Calculated properties

DFT (PBEsol) run on ScInGa2Al4O12 in Pm finished: ΔE_mix vs. Pm ScGaAl2O6 and Pm InGaAl2O6 = -0.822 meV/atom